| compound | symmetry | system | theory | remark | result |
|---|---|---|---|---|---|
| Cl4 F2 Os1 Rb2 | C2/m | v_Rb^{×}, cell size N_atoms = 36 | HLE16 | - | net magnetic moment of the simulation cell (spin only) 8.985 μ_B; maximum local spin moment 1.824 μ_B |
| W2B3 | Imm2 | (100) surface, 12.1 Å film | PBEsol | - | DOS near E_F (about ±0.2 eV) 0.257 states/eV per atom |
| Y-Zn-Ga compound YZn2Ga | - | (10-10) thin film, ca. 7 Å thick, in the ordered crystal's own setting, outermost Y sites occupied by Gd | r2SCAN | - | net magnetic moment μ 0.93 μ_B/atom |
| Zr-Co-Pt compound ZrCoPt2 | I4/mmm | - | SevenNet-l3i5 (machine-learned potential) | - | Hill shear modulus 63.58 GPa; VRH Young's modulus 172.4 GPa; elastic stiffness constant C11 244.7 GPa; elastic stiffness constant C12 165.1 GPa; elastic stiffness constant C13 172.3 GPa; elastic stiffness constant C33 297.4 GPa |
| magnesium silver indium selenide MgAgInSe3 | Cm | (010) slab, film 8.5 angstroms in thickness | TASK | - | electron affinity 3.41 eV |
| scandium indium manganese oxide ScInMn2O6 | R3 | Ge_In, site fraction 1/4 | HSE06 | doubtful | theoretical largest spacing between adjacent energy levels near the Fermi level 1.048 eV |
| Ba-Co-Ga compound BaCo2Ga3 | Cmcm | Ga_Co^{×}, supercell size: 24 atoms, reference: pure elements | PBEsol | - | defect formation energy 0.24 eV |
| Rh-Pt compound Rh3Pt7 | - | (100) thin film, around 14 Å thick, {110} surface in the parent cubic setting, substitutional Au on the outermost Pt sites | PBEsol | - | theoretical band gap 0.00 eV |
| niobium selenide Nb5Se4 | I4/m | - | SG4 | - | DOS near E_F (about ±0.2 eV) 0.562 states/eV per atom |
| Ba-Pd-Ga compound BaPd2Ga | R-3m | - | SevenNet-0 (machine-learned potential) | - | bulk modulus B_0 57 GPa |
| lanthanum diiodide (LaI2) | Cm | v_I^{×} (site 1 of 2), cell size N_atoms = 36 | r²SCAN+rVV10 | - | DOS near E_F (about ±0.4 eV) 0.848 states/eV per atom |
| Hf1 Se4 Te1 | C2/m | 2D sheet, 1-layer slab | r²SCAN+D3(BJ) | - | valence band maximum below the vacuum level 5.79 eV |